At the PET-OMat-S (machine-learned potential) level, MoNi3Zn2 (space group P4/mmm, No. 123) (remark: without LO-TO splitting) shows a highest zone-center phonon frequency of 250 cm-1.